DFT results

Formula	Case	Functional	Al-Cl bond length within the adsorbate [Å]
Al(acac)Cl adsorbed on Al-terminated NiAl(100)	acac: acetylacetonate	rev-vdW-DF2	2.11